Formula, Symmetry, System, Functional, Remark, Result
BiZn2VO6, P-1, Pb on the Bi site (Pb_{Bi}), HSE06 hybrid DFT, -, (+/0) level relative to the valence band maximum 1.26 eV; (+/0) level's depth below the conduction band minimum 2.79 eV; (0/−) level relative to the valence band maximum 1.43 eV; (0/−) level's depth below the conduction band minimum 2.62 eV
AgGaP2Se6, P-31c, "As on the Se site (As_{Se}), in the growth that favours it most", r²SCAN+rVV10 with HSE06 band edges, -, formation energy (EF = Eg/2) 1.04 eV
NiS6F2(11-1) surface, C2/m, "terminated by 2 S, with F beneath", r²SCAN+rVV10, -, "surface relaxation Δz of the outer S atoms (relative to the slab center, outward positive) 0.03 Å"
BaAl2Te4, P4/nbm, F on the Te site (F_{Te}), HSE06 hybrid DFT, -, (+/0) level relative to the valence band maximum 1.92 eV; (+/0) level's depth below the conduction band minimum 0.34 eV; (0/−) level relative to the valence band maximum 2.09 eV; (0/−) level's depth below the conduction band minimum 0.16 eV
CuGa2AsSe2, I-4m2, Cu-on-Ga antisite defect (Cu_{Ga}), r²SCAN with HSE06 band edges, further charges may be stable, unpaired-electron count n_unp at a net charge of 0 0.00; unpaired-electron count n_unp at a net charge of -1 1; unpaired-electron count n_unp at a net charge of -2 0.00
Cr0.75Mn0.25Au4, I4/m, random alloy, r2SCAN meta-GGA, -, V/N 17.1 Å³ per atom
BaYAuTeSe2(130) surface, Cmcm, "Au-terminated, with Ba beneath, from the bulk band edges", HSE06 hybrid DFT, -, electron affinity χ 2.48 eV
β-K2SO4-type Cs2ZnCl4(001) surface, -, "Cs-terminated, with 2 Cl beneath", r²SCAN+rVV10, -, "surface relaxation Δz of the outer Cs atoms (relative to the slab center, outward positive) 0.05 Å"
PbFCl-type NdSF, -, vacancy on the S sublattice (V_{S}), r²SCAN with HSE06 band edges, further charges may be stable; 4f levels left out, (2+/+) level relative to the valence band maximum 1.97 eV; (2+/+) level's depth below the conduction band minimum 0.18 eV
Ca(N3)2, Fddd, "O on the N site (O_{N}), site 32h at 0.03 0.31 1.0", r²SCAN with HSE06 band edges, -, unpaired-electron count n_unp at a net charge of +1 0.00; unpaired-electron count n_unp at a net charge of 0 1; unpaired-electron count n_unp at a net charge of -1 0.00
Tl3TaS4, I-43m, "Tl_{i} migration, ion charge: 1, path: the easiest", r²SCAN+rVV10 on a learned potential's paths, -, migration barrier 0.05 eV
SiAs4Se8, F-43m, Si-on-As antisite defect (Si_{As}), r²SCAN+rVV10 with HSE06 band edges, -, unpaired-electron count n_unp at a net charge of +1 0.00; unpaired-electron count n_unp at a net charge of 0 1; unpaired-electron count n_unp at a net charge of -1 0.00